First-principles data

optB88-vdW on rev-vdW-DF2 geometries gives an ordered monolayer of the thiol C11H24S (R-SH → RS* + ½ H2, R = undecyl) on clean Cu(111) (5.21 molecules per square nanometre, with 2 in the computational cell) (remark: this kind of calculation missed its lab check; without the metal adatoms that real thiolates bind; such changes were mostly too negative; noisy by about 0.05 eV) a work function change upon coating of -1.41 eV.